Calculated properties

We ran r²SCAN on LaMnGa3 [I-4m2] and found that its volume per atom is 20 Å^3/atom.
We ran r²SCAN on tetragonal Cu15Nb2V3Se20 [P-42m, tetragonal] and found that its mean net atomic charge of Cu from Bader analysis is 0.38 e, its mean net atomic charge of Nb from Bader analysis is 1.54 e, its mean net atomic charge of V from Bader analysis is 1.36 e and its mean net atomic charge of Se from Bader analysis is -0.64 e.